{"formula": "rhombohedral ScCuO₂", "case": "Si at the O position, on 1 of 14 sublattice sites", "xc": "DFT-HSE06", "substitution energy [eV]": 8.32}